Simulation summary

solid Y(thd)3(bipy), molecular crystal, space group P-1, 2 formula units per primitive cell, hypothetical packing copied from the Dy analogue by PBE0-D4//rev-vdW-DF2 (remark: the same calculation in rev-vdW-DF2 missed its lab check on differences between like compounds) → magnitude of the static lattice energy (vibrations neglected) 174.1 kJ mol⁻¹, enthalpy of sublimation at 298 K 169.8 kJ mol⁻¹, static sublimation energy (D4 dispersion term only) 219.2 kJ mol⁻¹
solid Cr(tmeda)(BH4)2, crystalline molecular solid, C2/c symmetry, primitive-cell Z = 2 by PBE0-D4//rev-vdW-DF2 (remark: the same calculation in rev-vdW-DF2 missed its lab check on differences between like compounds) → magnitude of the static lattice energy (vibrations neglected) 149.6 kJ mol⁻¹, enthalpy of sublimation at 298 K 142.9 kJ mol⁻¹, static sublimation energy (D4 dispersion term only) 89.2 kJ mol⁻¹
solid Fe2(acac)3(hfac)2, molecular crystal, space group P-1, 2 formula units per primitive cell, an ordered model of a disordered crystal by PBE0-D4//rev-vdW-DF2 (remark: the same calculation in rev-vdW-DF2 missed its lab check on differences between like compounds) → magnitude of the static lattice energy (vibrations neglected) 144.2 kJ mol⁻¹, ΔH_sub(298 K) estimated as ΔE_static − 2RT 139.2 kJ mol⁻¹, static sublimation energy (D4 dispersion term only) 163.0 kJ mol⁻¹
solid C16H36N2O2Sb2 (SMILES CC(C)(C)[O][Sb]12=[Sb]([O]C(C)(C)C)([N]1C(C)(C)C)[N]2C(C)(C)C), crystalline molecular solid, P21/c symmetry, primitive-cell Z = 2 by PBE0-D4//rev-vdW-DF2 (remark: the same calculation in rev-vdW-DF2 missed its lab check on differences between like compounds) → magnitude of the static lattice energy (vibrations neglected) 112.8 kJ mol⁻¹, enthalpy of sublimation at 298 K 109.9 kJ mol⁻¹, static sublimation energy (D4 dispersion term only) 130.3 kJ mol⁻¹
solid Tl(diglyme)(hfac), molecular solid, space group: Pnma, formula units per primitive cell: 4 by r2SCAN+rVV10//rev-vdW-DF2 (remark: the same calculation in rev-vdW-DF2 missed its lab check on differences between like compounds) → magnitude of the static lattice energy (vibrations neglected) 140.3 kJ mol⁻¹, enthalpy of sublimation at 298 K 135.7 kJ mol⁻¹
solid Hf(C15H39N4Si3)(NHtBu) (C15H39N4Si3 has SMILES C[Si](C)(C)[N-]CCN(CC[N-][Si](C)(C)C)CC[N-][Si](C)(C)C), molecular crystal, space group Cc, 2 formula units per primitive cell, hypothetical packing copied from the Zr analogue, an ordered model of a disordered crystal by r2SCAN-D4//rev-vdW-DF2 (remark: the same calculation in rev-vdW-DF2 missed its lab check on differences between like compounds) → magnitude of the static lattice energy (vibrations neglected) 118.3 kJ mol⁻¹, enthalpy of sublimation at 298 K 115.7 kJ mol⁻¹, static sublimation energy (D4 dispersion term only) 92.3 kJ mol⁻¹
sublimation Ca2(C9H21N2O)2(hmds)2(s) → Ca2(C9H21N2O)2(hmds)2(g) (C9H21N2O has SMILES CCC([O-])(CN(C)C)CN(C)C), molecular crystal, space group Pbca, 4 formula units per primitive cell, hypothetical packing copied from the Sr analogue by PBE0-D4//rev-vdW-DF2 (remark: the same calculation in rev-vdW-DF2 missed its lab check on differences between like compounds) → magnitude of the static lattice energy (vibrations neglected) 161.0 kJ mol⁻¹, ΔH_sub(298 K) estimated as ΔE_static − 2RT 156.1 kJ mol⁻¹, static sublimation energy (D4 dispersion term only) 187.5 kJ mol⁻¹
solid La(C9H15O2)3(bipy) (C9H15O2 has SMILES CC(C)C(=O)C=C([O-])C(C)C), molecular solid, space group: P-1, formula units per primitive cell: 4, packing: hypothetical, from the Er analog by r2SCAN+rVV10//rev-vdW-DF2 (remark: the same calculation in rev-vdW-DF2 missed its lab check on differences between like compounds) → magnitude of the static lattice energy (vibrations neglected) 205.9 kJ mol⁻¹, ΔH_sub(298 K) estimated as ΔE_static − 2RT 200.9 kJ mol⁻¹
sublimation La2(C2H12B2N)6(s) → La2(C2H12B2N)6(g) (C2H12B2N has SMILES [BH3-][N+]([BH3-])(C)C), molecular crystal, space group Pna21, 4 formula units per primitive cell, hypothetical packing copied from the Y analogue by rev-vdW-DF2 (remark: this method missed its lab check on differences between like compounds; this functional's sublimation energies depend on the pseudopotentials) → magnitude of the static lattice energy (vibrations neglected) 181.8 kJ mol⁻¹, ΔH_sub(298 K) estimated as ΔE_static − 2RT 176.8 kJ mol⁻¹, cohesive energy of the crystal relative to unrelaxed molecules 214.7 kJ mol⁻¹, negative of the intramolecular strain energy in the crystal -32.9 kJ mol⁻¹
solid La(thd)3(C7H10N2) (C7H10N2 has SMILES CN(C)c1ccncc1), P21 molecular solid, Z(prim) = 2, packing assumed isostructural with the Sm analogue (hypothetical) by PBE0-D4//rev-vdW-DF2 (remark: the same calculation in rev-vdW-DF2 missed its lab check on differences between like compounds) → magnitude of the static lattice energy (vibrations neglected) 181.8 kJ mol⁻¹, ΔH_sub(298 K) estimated as ΔE_static − 2RT 176.8 kJ mol⁻¹, static sublimation energy (D4 dispersion term only) 229.9 kJ mol⁻¹
the sublimation Ti2(C8H14NO2)2(OiPr)6(s) → Ti2(C8H14NO2)2(OiPr)6(g) (C8H14NO2 has SMILES COCCN=C(C)C=C(C)[O-]), molecular crystal, space group P-1, 1 formula unit per primitive cell, hypothetical packing copied from the Zr analogue by r2SCAN+rVV10//rev-vdW-DF2 (remark: the same calculation in rev-vdW-DF2 missed its lab check on differences between like compounds) → magnitude of the static lattice energy (vibrations neglected) 199.8 kJ mol⁻¹, enthalpy of sublimation at 298 K 197.6 kJ mol⁻¹
sublimation Hf2(thd)2(OiPr)6(s) → Hf2(thd)2(OiPr)6(g), molecular crystal, sp. gr. P-1, primitive cell with 1 formula unit, fully ordered model (real crystal disordered) by r2SCAN+rVV10//rev-vdW-DF2 (remark: the same calculation in rev-vdW-DF2 missed its lab check on differences between like compounds) → magnitude of the static lattice energy (vibrations neglected) 204.7 kJ mol⁻¹, enthalpy of sublimation at 298 K 203.0 kJ mol⁻¹
solid Y(C17H29)2(BH4) (C17H29 has SMILES CC(C)(C)c1cc(C(C)(C)C)[c-](C(C)(C)C)c1), molecular solid, space group: C2/c, formula units per primitive cell: 2, packing: hypothetical, from the Tm analog by PBE0-D4//rev-vdW-DF2 (remark: the same calculation in rev-vdW-DF2 missed its lab check on differences between like compounds) → magnitude of the static lattice energy (vibrations neglected) 129.4 kJ mol⁻¹, ΔH_sub(298 K) estimated as ΔE_static − 2RT 124.4 kJ mol⁻¹, static sublimation energy (D4 dispersion term only) 158.8 kJ mol⁻¹
sublimation 1/2 In2(C7H16NO)2(tBu)4(s) → InC15H34NO(g) (C7H16NO has SMILES CC(C)(C)NCCC[O-]), hypothetical molecular crystal built by substitution in the Ga analogue's structure, C2/c, 4 f.u. in the primitive cell, crystallographic disorder replaced by an ordered arrangement by r2SCAN-D4//rev-vdW-DF2 (remark: the same calculation in rev-vdW-DF2 missed its lab check on differences between like compounds) → magnitude of the static lattice energy (vibrations neglected) 122.2 kJ mol⁻¹, ΔH_sub(298 K) estimated as ΔE_static − 2RT 117.2 kJ mol⁻¹
Be4(NO3)6O (solid), molecular crystal, space group Pa-3, 8 formula units per primitive cell by r2SCAN+rVV10//rev-vdW-DF2 (remark: the same calculation in rev-vdW-DF2 missed its lab check on differences between like compounds) → magnitude of the static lattice energy (vibrations neglected) 149.1 kJ mol⁻¹, enthalpy of sublimation at 298 K 144.2 kJ mol⁻¹
solid Cr(C7H8)(C7H5N) (C7H8 has SMILES Cc1ccccc1, C7H5N has SMILES N#Cc1ccccc1), molecular crystal, orthorhombic, Pbca, Z = 8 by r2SCAN-D4//rev-vdW-DF2 (remark: the same calculation in rev-vdW-DF2 missed its lab check on differences between like compounds) → magnitude of the static lattice energy (vibrations neglected) 103.7 kJ mol⁻¹, enthalpy of sublimation at 298 K 98.1 kJ mol⁻¹, static sublimation energy (D4 dispersion term only) 61.3 kJ mol⁻¹
Os3(CO)9Se2 (solid), crystalline molecular solid, P-1 symmetry, primitive-cell Z = 2 by PBE0-D4//rev-vdW-DF2 (remark: the same calculation in rev-vdW-DF2 missed its lab check on differences between like compounds) → magnitude of the static lattice energy (vibrations neglected) 135.9 kJ mol⁻¹, enthalpy of sublimation at 298 K 131.6 kJ mol⁻¹, static sublimation energy (D4 dispersion term only) 158.1 kJ mol⁻¹
the sublimation 1/2 Dy2(C7H11O4)6(s) → DyC21H33O12(g) (C7H11O4 has SMILES CCOC(=O)C=C([O-])OCC), molecular crystal, space group P-1, 2 formula units per primitive cell by rev-vdW-DF2 (remark: this method missed its lab check on differences between like compounds; a free molecule wasn't fully relaxed; this functional's sublimation energies depend on the pseudopotentials) → magnitude of the static lattice energy (vibrations neglected) 207.9 kJ mol⁻¹, ΔH_sub(298 K) estimated as ΔE_static − 2RT 202.9 kJ mol⁻¹
solid V(C11H21Si2)2 (C11H21Si2 has SMILES C[Si](C)(C)c1cc[c-]([Si](C)(C)C)c1), crystalline molecular solid, C2/c symmetry, primitive-cell Z = 2 by r2SCAN-D4//rev-vdW-DF2 (remark: the same calculation in rev-vdW-DF2 missed its lab check on differences between like compounds) → magnitude of the static lattice energy (vibrations neglected) 116.2 kJ mol⁻¹, enthalpy of sublimation at 298 K 112.3 kJ mol⁻¹, static sublimation energy (D4 dispersion term only) 91.9 kJ mol⁻¹
solid Re(C9H18N)O3 (C9H18N has SMILES CC1(C)CCCC(C)(C)[N-]1), molecular solid, space group: Pnma, formula units per primitive cell: 4 by r2SCAN+rVV10//rev-vdW-DF2 (remark: the same calculation in rev-vdW-DF2 missed its lab check on differences between like compounds) → magnitude of the static lattice energy (vibrations neglected) 118.2 kJ mol⁻¹, enthalpy of sublimation at 298 K 113.8 kJ mol⁻¹
the sublimation 2 HgI2(s) → Hg2I4(g), layered structure, space group P42/nmc, 8 formula units per primitive cell by rev-vdW-DF2 (remark: this method missed its lab check on differences between like compounds; this functional's sublimation energies depend on the pseudopotentials) → magnitude of the static lattice energy (vibrations neglected) 152.6 kJ mol⁻¹, enthalpy of sublimation at 298 K 147.6 kJ mol⁻¹